First-principles data

With r²SCAN+rVV10, we obtain for the reaction RuCpEt(CO)2 → C9H9O2Ru* + H* (by C-H scission, on the surface's metal atoms; RuCpEt(CO)2 = dicarbonyl(cyclopentadienyl)(ethyl)ruthenium) on bare cubic TaN(100), distorted (1.54 nm² cell) (remark: a structure isn't fully relaxed; the ideal slab's distortion is peculiar to this cell) a Bader net atomic charge of the reacting Ta at the saddle point of 1.97 e, a Bader net atomic charge of the reacting C at the saddle point of -0.46 e and a Bader net atomic charge of the reacting H at the saddle point of -0.18 e.